tetragonal Zn3HgTe4 (#121) was studied in PBEsol, where its bulk modulus equals 48 GPa. Within MACE-MPA-0 (machine-learned potential), monoclinic AuPd8Ge2 (#12) is found to have a bulk modulus of 139 GPa.